First-principles data

HSE06 on r²SCAN+rVV10 geometries run on a free-standing (001) film of 8 cation layers cut from tetragonal (P42/nmc) Hf0.5Zr0.5O2, indexed on a 3.6 × 3.6 × 5.2 Å cell, Hf and Zr in alternate planes, in-plane lattice relaxed, with areas as cut, bare (remark: not checked against measurements; the film left that phase as it relaxed, and what it became depends on the search; the k-mesh can miss a band edge) finished: ionisation energy (mean of both faces) = 9.09 eV, electron affinity (mean of both faces) = 3.54 eV, calculated band gap (counting any surface states) = 5.56 eV
r²SCAN+rVV10 run on vacuum-separated ZrO2 (001) slab containing 4 cation layers and constructed from the monoclinic structure (space group P21/c), each surface carrying 2 added H2O per 27 Å² (remark: the same calculation in HSE06 missed its lab check; sensitive to the arrangement of H; the k-mesh can miss a band edge) finished: ionisation energy (from the bulk band edge, mean of both faces) = 6.39 eV
r²SCAN+rVV10 run on substrate-free HfO2 film 8 cation layers thick, cut parallel to the (112) plane of the tetragonal P42/nmc crystal, indexing cell: 3.6 × 3.6 × 5.2 Å, supercell: 2×1, surfaces: bare (remark: the same calculation in HSE06 missed its lab check; it may have no barrier to the lower form; only metastable; the k-mesh can miss a band edge) finished: ionisation energy (from the bulk band edge, mean of both faces) = 7.25 eV